Computed values

compound; space group; case; method; remark; result; measured
ZnCdV2O7; C2; -; r2SCAN; doubtful: it includes the strain energy of another functional's geometry; energy of formation -2.2 eV/atom; -
4H-stannic sulfide; P6₃mc; sheet, thickness 1 layer; PBE+D3(BJ); -; "mean distance to the nearest neighbour 2.584 Å; height between the outermost atoms 2.970 Å; lattice constant a 3.662 Å"; -
In; -; (111) film, about 9 Å thick, with Sn for the outermost In; PBE; -; "mean distance to the nearest neighbour 3.130 Å; height between the outermost atoms 6.730 Å; distance from a replaced site to the nearest atom of the rest of the film 3.016 Å"; -
cubic strontium difluoride; -; (111) face, thickness t = 10.1 Å; PBE; -; "mean distance to the nearest neighbour 2.522 Å; distance between the film's outermost nuclei 8.408 Å; shortest distance between two atoms 2.518 Å"; -
Zn₂Hg₃CdTe₆; P3m1; neutral vacant mercury site (site 1 of 3), 36-atom simulation cell, with respect to the elemental phases; PBEsol; -; defect formation energy 1.4 eV; -
InZn₂Sc₃O₈; Cm; titanium substituting for scandium (site 3 of 3), 1/6 substitution; PBE; -; "theoretical widest gap near the Fermi level 2.420 eV; theoretical gap between filled and empty levels 0.000 eV"; -
GeTe (germanium(II) telluride); -; (11-20) film, ≈8 Å thick, Ge → Sn substitution at the outermost Ge sites; rev-vdW-DF2; -; ionization energy 4.2 eV; -
CoFe; Cmmm; (010) surface, 11.9 Å film; PBEsol; -; "density of states within about 0.2 eV of the Fermi level 0.989 states/eV per atom; spin polarisation near the Fermi level -62.05 %; largest spin moment on one atom 2.777 μB"; -
PbSnSSe; P3m1; (112̄0) face, thickness t = 8.1 Å; LDA; doubtful: the cells may differ in a second way, such as a distortion that only some of them made, so their differences needn't come from the stated change; electron affinity 4.1 eV; -
Cd4SeTe3; R3m; (11-20) surface, 9.2 Å film; PBE; -; electron affinity 4.1 eV; -
ordered Mg₀.₁₂₅Zn₀.₈₇₅O; P3m1; nitrogen substituting for oxygen (site 8 of 8), doped with 12.5% nitrogen; PBE; -; theoretical gap between filled and empty levels 0.000 eV; -
TiIrSi2; P21/m; (001) surface, 12.0 Å film; PET-OMat-S (machine-learned potential); -; surface energy 1.8 J/m2; -
GaAlN2; Cm; Cd substituting for Al (site 2 of 3), 1 in 9; r2SCAN; -; "net spin moment of the cell 1 μB; largest spin moment on one atom 0.175 μB"; -
wurtzite AlAs; P63mc; neutral H interstitial, 36-atom cell; r2SCAN; doubtful; "net spin moment of the cell 0.368 μB; largest spin moment on one atom 0.029 μB"; -
Ag₃Ni₂; -; (100) film, ≈8 Å thick, Ag → Au substitution at the outermost Ag sites; PBEsol; -; net moment 0.1 μB/atom; -
MoWGeSi₃; Amm2; (010) face, thickness t = 6.8 Å; SevenNet-l3i5 (machine-learned potential); -; surface energy 1.6 J/m2; -
CoMo; P4/mmm; (101) face, thickness t = 8.5 Å; AM05; -; work function 4.7 eV; -
VZrSi; P4/nmm; (100) face, thickness t = 5.5 Å; PBE; -; "mean distance to the nearest neighbour 2.576 Å; distance between the film's outermost nuclei 3.724 Å; shortest distance between two atoms 2.499 Å"; -
ordered FeTe₀.₅S₁.₅; Pm; -; SevenNet-l3i5 (machine-learned potential); -; energy of formation -0.4 eV/atom; -
ordered Si₀.₅Ge₀.₅; P6₃mc; -; AM05; -; theoretical band gap 0.5 eV; Si0.5Ge0.5 (alloy, amorphous): optical gap = 1.43 eV (film, hydrogenated a-Si,Ge:H, about 50 at.% Ge, magnetron sputtered, Tauc plot)
B2 NiAl; Pm-3m; (110) surface, 8.2 Å film; PBEsol; -; density of states within about 0.2 eV of the Fermi level 0.511 states/eV per atom; -
AlB2-type ZrB2; P6/mmm; Ta substituting for Zr, 1 in 8; r2SCAN; -; density of states within about 0.4 eV of the Fermi level 0.137 states/eV per atom; -
Re₇B₃; P6₃mc; neutral vacant boron site, 40-atom supercell; PBEsol; -; density of states within about 0.4 eV of the Fermi level 0.534 states/eV per atom; -
Ni₂HfCaC₂; P4̄m2; neutral vacant calcium site, 24-atom supercell; LDA; -; "mean outward shift of the defect site's first shell of neighbours 0.003 Å; largest shift of a host atom 0.100 Å"; -